crystal; symmetry; system; theory; remark; Seebeck coefficient at 900 K (doping 1e+18 per cm³) [μV/K]; Seebeck coefficient at 900 K (doping 1e+19 per cm³) [μV/K]; Seebeck coefficient at 900 K (doping 1e+20 per cm³) [μV/K]; Seebeck coefficient at 900 K (doping 1e+21 per cm³) [μV/K]
TlF3; Pnma; holes; r²SCAN + SOC; The holes are so heavy that they may hop rather than move in bands, which the calculation assumes; 904; 706; 508; 309
Zn2SnSiN4; No. 82; p-type conduction; r²SCAN + SOC; -; 857; 659; 461; 266